Calculated properties

| formula | space group | system | method | calculated smallest direct gap [eV] |
|---|---|---|---|---|
| wurtzite-derived orthorhombic SnZnN<sub>2</sub> (010) | Pna2<sub>1</sub> | 10.1 Å film | HSE12s | 1.590 |